LC-ωPBE-D3(BJ)/SMD//B3LYP-D4 gives the aqueous cleavage of the Si-N bond of Si(CH3)2(NH2)-NHSiH3 (a cluster model of SiCN) by H3PO4 (3 further explicit waters, etchant at 1 mol/L, associative path) (remark: this method missed its lab check) a G(reactant complex) − G(separated reactants) at 25 °C of -21.3 kJ/mol, a relative Gibbs energy of TS1 (Si-O formation, 25 °C, separated reactants taken as zero) of 9.5 kJ/mol, a ΔG of the first intermediate (adduct) vs. separated reactants at 25 °C of -16.9 kJ/mol, a ΔG(separated reactants → TS2) at 25 °C (H transfer) of -8.9 kJ/mol, a Gibbs energy ΔG of the 2nd intermediate (addition complex) relative to the infinitely separated reactants at 25 °C of -41.2 kJ/mol and a Gibbs free energy of TS3 (Si-N bond cleavage) relative to the separated reactants at 25 °C of -29.4 kJ/mol.
r2SCAN+rVV10 gives NH3 on hydroxylated β-Ga2O3(010) carrying 5.8 on-top and 5.8 bridging OH groups per square nanometre (molecularly adsorbed at 0.73 per nm²) a shortest N-Ga bond length between adsorbate and surface of 2.10 Å, a shortest donor-H-to-acceptor distance in N-H···O hydrogen bonds from the adsorbate of 2.19 Å and a largest Δr(N–H) upon adsorption of 0.011 Å.
DD-r2SCAN predicts that Si_i in Si (charge-state-specific ground-state geometry) has a (0/−) level relative to the valence band maximum of 0.99 eV, a dε(0/-1)/dP, referenced to the VBM of -9 meV/GPa and a pressure coefficient of E_C − ε(0/-1) of -8 meV/GPa.
B2GP-PLYP-D3(BJ)//ωB97X-D3(BJ) gives the fragmentation of MnI into manganese and iodine atoms in the vapor phase (remark: not checked against measurements; includes a large, rough spin-orbit shift) a BDE(0 K) of 2.19 eV.
CCSD(T)//ωB97X-D3(BJ) predicts that dissociative ionization of gaseous IrI(CO)3 by electron impact to give IrI(CO)2 + CO⁺ + 2 e⁻ (remark: not checked against measurements) has a minimum energy thermochemically required for the reaction at 0 K of 15.51 eV.
ωB97M-V//ωB97X-D3(BJ) gives gaseous Te(tBu)F (name: (tert-butyl)fluorotellurium) a contribution of tellurium 5p atomic orbitals to the molecular orbital holding the excess electron in the relaxed anion of 76 %, a contribution of fluorine 2p atomic orbitals to the molecular orbital holding the excess electron in the relaxed anion of 16 %, a fraction of the relaxed anion's excess-electron orbital outside the occupied free-atom shells of 5 % and a root-mean-square (RMS) radius of the orbital occupied by the extra electron in the geometry-optimized anion of 1.9 Å.
ωB97M-V/SMD//B3LYP-D4 gives the aqueous reaction H2O + Si(GeH3)4 → Si(OH)(GeH3)3 + GeH4 (undissociated molecules at 1 mol/L in pure water, no explicit solvent) (remark: checked against only a few measurements) a Gibbs free energy of reaction at 25 °C of -40.4 kJ/mol and an E_el(products) − E_el(reactants) of -18.7 kJ/mol.
DFT (r2SCAN) gives an In atom (bonded to 5 O at 2.06 to 2.36 Å) in amorphous mixed oxide of indium, gallium and zinc in the atomic proportions 10:1:1 (pristine, quenched model 3) (remark: such values missed their lab check, which had only other elements; a learned potential made the glass; the sign means little, as η is near 1) a ¹¹⁵In nuclear quadrupole coupling constant (C_Q) of 231 MHz and an EFG tensor asymmetry of 0.91.